Si4O5N2/Si(001) interface, Si atom (bonded to 3 O at 1.59 to 1.62 Å and 1 N at 1.70 Å; bonded to the added O; 1.1 Å into the amorphous Si4O5N2 from the interface) at interstitial O (charge 0; 0.5 Å into the Si from the interface) in a stack | r2SCAN ΔSCF on HSE06 geometries (remark: atoms' shifts narrowly missed their lab check; one small model of the interface; the frozen core made Si's shifts 12% too large in test molecules) | Si 2p core-level shift relative to the same atom in the defect-free structure 0.86 eV
SiO2 on 4H-SiC(11-20), Si atom (bonded to 3 O at 1.58 to 1.68 Å and 1 Si at 2.33 Å; 1.4 Å from the defect's centre; 1.6 Å into the amorphous SiO2 from the interface) at an O vacancy (charge 0; 2.0 Å into the amorphous SiO2 from the interface) in a stack | r2SCAN ΔSCF on HSE06 geometries (remark: atoms' shifts narrowly missed their lab check; one small model of the interface; the frozen core made Si's shifts 12% too large in test molecules; includes this model's interface dipole) | Si 2p XPS chemical shift from the mean binding energy in the defect-free 4H-SiC interior 1.21 eV
SiO2 on Si3N4, Si atom (bonded to 2 O at 1.61 to 1.64 Å, 1 N at 1.70 Å and 1 Si at 2.42 Å; 1.3 Å from the defect's centre; 0.1 Å into the amorphous Si3N4 from the interface) at an O vacancy (charge -1; spin moment 1 μB; 0.3 Å into the amorphous Si3N4 from the interface) in a stack | r2SCAN ΔSCF on HSE06 geometries (remark: atoms' shifts narrowly missed their lab check; one small model of the interface; the mean of any spin-split line; the carrier is trapped on other atoms nearby; the frozen core made Si's shifts 12% too large in test molecules) | Si 2p core-level shift relative to the same atom in the defect-free structure -1.53 eV
Al2O3/Si(001) interface, Si atom (bonded to 1 O at 1.63 Å and 3 Si at 2.35 to 2.43 Å; 3.5 Å from the defect's centre; 0.7 Å into the Si from the interface) at an O vacancy with added 2 H (charge +2; 1.0 Å into the amorphous Al2O3 from the interface) in a stack | HSE06 ΔSCF (remark: atoms' shifts narrowly missed their lab check; one small model of the interface; includes a wider rearrangement of the stack; the passivant doesn't stay bonded at the defect; the frozen core made Si's shifts 12% too large in test molecules) | Si 2p core-level shift relative to the same atom in the defect-free structure -1.55 eV
1.5% biaxially compressed SiO2/Si(001), Si atom (bonded to 4 O at 1.53 to 1.68 Å; 1.5 Å from the defect's centre; 4.0 Å into the amorphous SiO2 from the interface) at an O dangling bond (backed by one Si) (charge -1; 5.4 Å into the amorphous SiO2 from the interface) in a stack | PBEsol ΔSCF on HSE06 geometries (remark: atoms' shifts narrowly missed their lab check; one small model of the interface; the frozen core made Si's shifts 12% too large in test molecules; includes this model's interface dipole) | Si 2p core-level binding-energy shift ΔE_B from the average peak position inside the pristine silicon 0.89 eV | ΔE_init(Si 2p) relative to the mean binding energy inside the defect-free Si -1.43 eV | Si 2p BE shift due to core-hole screening, relative to the mean line inside the Si in the absence of the defect 2.32 eV
HfO2/SiO2 on Si(001), Si atom (bonded to 1 H at 1.49 Å, 2 O at 1.63 Å and 1 Si at 2.44 Å; bonded to the added H; 0.5 Å into the amorphous SiO2 from the Si/SiO2 interface at the channel's upper face) at interstitial H (charge 0; spin moment 1 μB; 1.4 Å into the amorphous SiO2 from the Si/SiO2 interface at the channel's upper face) in a stack | HSE06 ΔSCF (remark: atoms' shifts narrowly missed their lab check; one small model of the interface; the mean of any spin-split line; the frozen core made Si's shifts 12% too large in test molecules; includes this model's interface dipole) | Si 2p core-level binding-energy shift ΔE_B from the average peak position inside the pristine silicon 2.16 eV
germanium (Ge), substitutional silicon atom adjacent to a substitutional bismuth atom, at the measured lattice, charge +1, atom: Si with 3 Ge at 2.39 Å and 1 Bi at 2.64 Å, part of the defect | PBEsol ΔSCF on r2SCAN geometries (remark: such values missed their lab check; one k-point can split like atoms by about 0.3 eV; the frozen core may make Si's shifts 10 to 20% too large) | ΔE_B(Si 2p) relative to Si_Ge (q = 0) 0.31 eV
a-SiO2-coated a-InGaZnO4 (model structure 2), Si atom (bonded to 1 F at 1.57 Å and 3 O at 1.61 to 1.64 Å; bonded to the added F; 5.8 Å into the amorphous SiO2 from the other interface) at an O vacancy with added 2 F (charge 0; 5.3 Å into the amorphous SiO2 from the interface) in a stack | PBEsol ΔSCF on HSE06 geometries (remark: atoms' shifts narrowly missed their lab check; one small model of the interface; the frozen core made Si's shifts 12% too large in test molecules) | ΔBE(Si 2p) vs. the interior mean of defect-free amorphous SiO2 0.35 eV | initial-state term of the Si 2p XPS chemical shift, measured from the mean peak position within the amorphous SiO2 layer of the model without the defect 0.17 eV | Si 2p binding energy shift arising from final-state effects, relative to the average line inside the amorphous SiO2 in the absence of the defect 0.18 eV
pseudomorphic Si/Si0.75Ge0.25(001), Si atom (bonded to 4 Si at 2.35 to 2.37 Å; 2.9 Å from the defect's centre; 7.6 Å into the Si0.75Ge0.25 from the interface) at interstitial H (charge -1; 7.7 Å into the Si0.75Ge0.25 from the interface) in a stack | r2SCAN ΔSCF on HSE06 geometries (remark: atoms' shifts narrowly missed their lab check; one small model of the interface; the frozen core made Si's shifts 12% too large in test molecules) | Si 2p binding energy minus its average over interior sites of the Si0.75Ge0.25 without the defect -0.29 eV
SiO2 on the polar faces of GaN, Si atom (bonded to 4 O at 1.57 to 2.04 Å; 4.3 Å from the defect's centre; 2.5 Å into the amorphous SiO2 from the interface at the Ga face (0001) of GaN) at an O vacancy with added H (charge +3; 1.6 Å into the amorphous SiO2 from the interface at the Ga face (0001) of GaN) in a stack | HSE06 ΔSCF (remark: atoms' shifts narrowly missed their lab check; one small model of the interface; atoms move off their sites; the passivant doesn't stay bonded at the defect; the frozen core made Si's shifts 12% too large in test molecules) | ΔBE(Si 2p) vs. the interior mean of defect-free amorphous SiO2 1.94 eV
(001) silicon with ZrO2 over an interlayer of SiO2, Si atom (bonded to 1 O at 1.68 Å and 3 Si at 2.39 to 2.49 Å; 1.3 Å from the defect's centre; 0.3 Å into the Si from the Si/SiO2 interface at the channel's upper face) at an O vacancy (charge 0; 0.1 Å into the amorphous SiO2 from the Si/SiO2 interface at the channel's upper face) in a stack | PBEsol ΔSCF on HSE06 geometries (remark: atoms' shifts narrowly missed their lab check; one small model of the interface; the frozen core made Si's shifts 12% too large in test molecules) | Si 2p core-level binding-energy shift ΔE_B from the average peak position inside the pristine silicon 1.22 eV | ΔE_init(Si 2p) relative to the mean binding energy inside the defect-free Si 1.00 eV | Si 2p BE shift due to core-hole screening, relative to the mean line inside the Si in the absence of the defect 0.22 eV
nitrided SiO2/Si0.75Ge0.25(110) (strained to Si), Si atom (bonded to 1 O at 1.62 Å, 1 N at 1.75 Å and 2 Si at 2.30 to 2.39 Å; 1.8 Å from the defect's centre; 0.8 Å into the Si0.75Ge0.25 from the interface) at an N dangling bond (backed by two Si) (charge 0; spin moment 1 μB; 0.2 Å into the Si0.75Ge0.25 from the interface) in a stack | PBEsol ΔSCF on HSE06 geometries (remark: atoms' shifts narrowly missed their lab check; one small model of the interface; the mean of any spin-split line; the defect has rebonded away from its first site; the frozen core made Si's shifts 12% too large in test molecules) | Si 2p binding energy minus its average over interior sites of the Si0.75Ge0.25 without the defect 1.19 eV
indium phosphide (InP), missing indium atom adjacent to silicon at the indium position, charge -2, atom: Si with 4 P at 2.23 to 2.31 Å, part of the defect | HSE06 ΔSCF on r2SCAN geometries (remark: such values missed their lab check; one k-point can split like atoms by about 0.3 eV; the frozen core may make Si's shifts 10 to 20% too large) | ΔE_B(Si 2p) relative to Si_In (q = +1) -0.95 eV
4H-silicon carbide, carbon antisite on the silicon site adjacent to a carbon antisite on the silicon site, 4H polytype, charge +2, on the Si site with 4 C at 1.88 to 1.89 Å, atom: Si with 4 C at 1.86 to 1.96 Å, 2.9 Å from the defect | r2SCAN ΔSCF (remark: such values missed their lab check; the frozen core may make Si's shifts 10 to 20% too large) | Si 2p core-level shift relative to the same site in the perfect crystal 0.85 eV | Si 2p core-level shift with respect to the site-averaged pristine bulk value 0.83 eV | Si 2p initial-state CLS vs. the equivalent site in defect-free bulk 0.93 eV | final-state contribution to the Si 2p core-level shift relative to the same site in the perfect crystal -0.08 eV
Hf0.5Zr0.5O2/SiO2 on Si(001), Si atom (bonded to 3 O at 1.62 to 1.63 Å and 1 Si at 2.35 Å; 2.1 Å from the defect's centre; 0.8 Å into the amorphous SiO2 from the SiO2/Hf0.5Zr0.5O2 interface nearest the channel's lower face) at an O vacancy (charge 0; 0.8 Å into the amorphous SiO2 from the SiO2/Hf0.5Zr0.5O2 interface nearest the channel's lower face) in a stack | PBEsol ΔSCF on HSE06 geometries (remark: atoms' shifts narrowly missed their lab check; one small model of the interface; atoms move off their sites; the frozen core made Si's shifts 12% too large in test molecules) | Si 2p core-level shift relative to the same atom in the defect-free structure -1.28 eV | initial-state part of the defect-induced Si 2p BE shift (same atom, with vs. without the defect) -0.99 eV | core-hole screening contribution to the Si 2p shift with respect to the same atom in the absence of the defect -0.29 eV
Si2N2O/Si(001) interface, Si atom (bonded to 2 O at 1.59 to 1.60 Å and 2 N at 1.65 to 1.83 Å; 2.8 Å from the defect's centre; 3.9 Å into the amorphous Si2N2O from the interface) at an O vacancy (charge +2; 2.8 Å into the amorphous Si2N2O from the interface) in a stack | PBEsol ΔSCF on HSE06 geometries (remark: atoms' shifts narrowly missed their lab check; one small model of the interface; the frozen core made Si's shifts 12% too large in test molecules) | Si 2p core-level shift relative to the same atom in the defect-free structure 0.93 eV | initial-state part of the defect-induced Si 2p BE shift (same atom, with vs. without the defect) 0.99 eV | core-hole screening contribution to the Si 2p shift with respect to the same atom in the absence of the defect -0.06 eV